Calculated properties

PdTaNbS6 (Cm) | r2SCAN+D3(BJ) | formation energy -1.0 eV/atom
ZnCdMg$_6$O$_8$ (P2/m) | PBEsol | formation energy -2.4 eV/atom
ilmenite-type SnZnO$_3$ (R$\bar{3}$) | SevenNet-l3i5 (machine-learned potential) | formation energy -1.5 eV/atom
PbGeCTe (P3m1) | rev-vdW-DF2 | formation energy 0.3 eV/atom
TaNb3N4 (Pmm2) | revTPSS (remark: doubtful: it includes the strain energy of another functional's geometry) | formation energy -1.2 eV/atom
AlLiPI (R3m) | SevenNet-l3i5 (machine-learned potential) | formation energy -0.3 eV/atom
ScGeBiTe4 (R3m), sheet, 1 layer | r2SCAN (remark: doubtful: it includes the strain energy of another functional's geometry) | formation energy -0.6 eV/atom
SiGe$_3$C$_2$O$_2$S$_2$ (P1) | PBE | formation energy -0.3 eV/atom
SnZrSTeSe$_2$, sheet | LDA | formation energy -0.7 eV/atom
Ga$_3$In$_2$As$_4$Sb (Cm) | PET-OMAD-S (machine-learned potential) | formation energy -0.2 eV/atom
Ni$_2$BaPAs (I4mm) | PET-OMat-S (machine-learned potential) | formation energy -0.7 eV/atom
Al$_2$VMn$_3$B$_4$ (Cm) | r2SCAN | formation energy -0.4 eV/atom
Al$_3$CuPt (P3m1) | PBE | formation energy -0.6 eV/atom
Ta2PdS6 (C2/m), sheet, 1 layer | PET-MAD-S 1.6 (machine-learned potential) (remark: doubtful: it includes the strain energy of another functional's geometry) | formation energy -1.0 eV/atom
ReMo$_2$TaS$_8$ (Imm2) | PBE+D3(BJ) | formation energy -1.0 eV/atom
W3MoSe8 (Pm) | MACE-MPA-0 (machine-learned potential) (remark: doubtful: it includes the strain energy of another functional's geometry) | formation energy -0.5 eV/atom
defect chalcopyrite Ga$_2$CdSe$_4$ | PBE | formation energy -0.6 eV/atom
GaNiPdAs (Pmn2$_1$) | r2SCAN+rVV10 (remark: doubtful: it includes the strain energy of another functional's geometry) | formation energy -0.4 eV/atom
BiAsSeTe$_2$ (R3m) | PBE+D3(BJ) | formation energy -0.2 eV/atom
SnTi$_2$ZrTe$_8$ (P2/m) | r2SCAN (remark: doubtful: it includes the strain energy of another functional's geometry) | formation energy -0.6 eV/atom
3C-SiC | PBE+D3(BJ) (remark: doubtful: it includes the strain energy of another functional's geometry) | formation energy -0.3 eV/atom; vs measured: formation enthalpy = -62.7 kJ/mol (3C, 298 K)
PtIrSi$_2$ (Pmc2$_1$) | PBEsol | formation energy -0.8 eV/atom
SnGeTe$_2$ (Cm) | PBEsol | formation energy -0.2 eV/atom
AlGa$_3$O$_6$ (R3) | PBEsol | formation energy -2.2 eV/atom